Calculations on a surface Si atom (bonded to 3 Si, and to Hf of the adsorbate; level with the adsorbate-free surface's top heavy atom) beside the adsorbed product of the step Si-H* + HfBr4 → Si-HfBr3* + HBr on Si(100)-(2×1), with one H on each dimer atom (coverage 0.85 per nm²) with r2SCAN+rVV10 (remark: the product may have lower forms) yield a shortest Si–Si bond length of 2.37 Å, a largest bonded Si–Si distance of 2.43 Å and a surface–adsorbate Si–Hf bond length of 2.65 Å.